Simulation summary

Task: estimate the derived from a calculation of effective masses (r2SCAN on HSE06+D3's structure, without spin-orbit coupling) result for LuSI (No. 59).
Answer: mean hole mass within the layers in r2SCAN 0.85 mₑ

Q: What does derived from a calculation of effective masses (r2SCAN on HSE06+D3's structure, without spin-orbit coupling) give for Pb3Sb2Se5Br2 (No. 164)?
A: The mean hole mass within the layers in r2SCAN is 0.53 mₑ.

Task: estimate the derived from a calculation of effective masses (r2SCAN on HSE06+D3's structure, without spin-orbit coupling) result for Cu3Ge4Te2I7 (P3m1).
Answer: mean hole mass within the layers in r2SCAN 0.59 mₑ

Task: estimate the derived from a calculation of effective masses (r2SCAN on HSE06+D3's structure, without spin-orbit coupling) result for SnGeI4 (No. 10).
Answer: mean hole mass within the layers in r2SCAN 0.86 mₑ